| crystal | system | functional | mean bond length ⟨d(Be–host)⟩ in the adatom configuration [Å] | mean beryllium–host bond length with beryllium in the outermost layer [Å] |
|---|---|---|---|---|
| InAs(110) surface without adsorbates | reaction Be (adatom) + In (top layer) → Be (top layer) + In (adatom) (incorporation of an adatom), in-plane supercell area 1.57 nm² | r2SCAN+rVV10 | 2.46 | 2.22 |